Simulation summary

Crystal & System & Theory & Remark & Average rate of phonon scattering by defects at 0.5 THz from bond-stiffness changes alone [ns⁻¹] & Average rate of phonon scattering by defects at 1 THz from bond-stiffness changes alone [ns⁻¹] & Average rate of phonon scattering by defects at 1.5 THz from bond-stiffness changes alone [ns⁻¹] & Average rate of phonon scattering by defects at 2 THz from bond-stiffness changes alone [ns⁻¹] & Average rate of phonon scattering by defects at 3 THz from bond-stiffness changes alone [ns⁻¹] & Average rate of phonon scattering by defects at 4 THz from bond-stiffness changes alone [ns⁻¹] \\
\hline
ZB GaAs & Cl$_\text{i}$, charge state +1, free-carrier scattering neglected, defect concentration 1 × 10²⁰ cm⁻³ & HSE06 (partly with r2SCAN force constants) + T-matrix and Boltzmann transport & the same calculation in r2SCAN missed its lab check on dopants that give free carriers; the defect's scattering is probably a little low; from a small supercell, whose images affect the defect strongly; rough, as an atom is too loosely held to be harmonic & 0.022 & 0.59 & 20 & 65 & 51 & 13 \\